DFT results

## amorphous InGaZnO4 (cooled at 270 K/ps), O atom (bonded to 2 Ga and 1 Zn at 1.84 to 2.03 Å), defect-free, quenched sample 6
LAK on r2SCAN geometries results
remark: such values missed their lab check; a learned potential made the glass
¹⁷O quadrupolar coupling constant C_Q: 4.98 MHz